{"compound": "capacitor at V = 0 (film: wurtzite Ga0.67Sc0.33N (0001), both electrodes: NiAl (001) with Ni termination)", "system": "monodomain layer 8 cation planes thick, lower-fraction cation ordered into zigzag chains, abrupt junctions, NiAl (CsCl prototype) strained to be commensurate with the layer", "method": "PBEsol on r2SCAN+rVV10 geometries", "remark": "the same calculation in HSE06 missed its lab check", "electron barrier (interface that the polarization points away from) [eV]": 1.72, "electron barrier (interface that the polarization points toward) [eV]": 1.33, "hole barrier (interface that the polarization points away from) [eV]": 1.32, "hole barrier (interface that the polarization points toward) [eV]": 1.70}